Calculated properties

PBE gives Cd5Se4Te (I-4m2, no. 119) (remark: doubtful: it includes the strain energy of another functional's geometry) a formation energy of -0.6 eV/atom. r2SCAN predicts that a sheet of WS2 (remark: doubtful: it includes the strain energy of another functional's geometry) has a formation energy of -0.7 eV/atom. PBE predicts that Cs2PbGeCl6 (P4/mmm) has a formation energy of -1.5 eV/atom. PBEsol gives IrNiCu2 (P4mm, no. 99) a formation energy of 0.1 eV/atom. r2SCAN+rVV10 gives a sheet of IrO2 a formation energy of -0.6 eV/atom. PW91 gives Sr2GaAl2Ge (Pmm2, no. 25) (remark: doubtful: it includes the strain energy of another functional's geometry) a formation energy of -0.5 eV/atom. r2SCAN predicts that CdBeSSe (R3m, no. 160) (remark: doubtful: it includes the strain energy of another functional's geometry) has a formation energy of -0.7 eV/atom. PBE gives MgZnO2 (P3m1, no. 156) a formation energy of -2.1 eV/atom. PBE gives InBSb2 (Cm, no. 8) a formation energy of 0.5 eV/atom. PET-OMAD-S (machine-learned potential) predicts that MgHfH3 (Cmcm, no. 63) has a formation energy of -0.2 eV/atom. PET-OMat-S (machine-learned potential) gives Cd2Nb (Fddd, no. 70) a formation energy of 0.4 eV/atom. LDA gives KLi2BN2 (I4/mmm, no. 139) a formation energy of -1.0 eV/atom. PBE gives TiBiSc2O6 (R3, no. 146) a formation energy of -2.7 eV/atom. PBE predicts that GeBi2S2Te2 (I-4m2, no. 119) has a formation energy of -0.1 eV/atom. r2SCAN predicts that CdZnW4O10 (Amm2, no. 38) has a formation energy of -1.7 eV/atom. PBE+U predicts that Gd2Fe17C3 (R-3m, no. 166) has a formation energy of -0.1 eV/atom.